DFT results

Crystal & System & Method & Remark & Change in adsorption energy from the clean surface (positive if weaker) [eV] \\
\hline
CH₂* on C₆H₆-precovered Mo(110), 1.7 C₆H₆ nm⁻² & slab cell with a surface area of 1.75 nm² & r²SCAN+rVV10//rev-vdW-DF2 & the same calculation in rev-vdW-DF2 missed its lab check on clean surfaces; the clean surface's cell may differ in width & -0.03 \\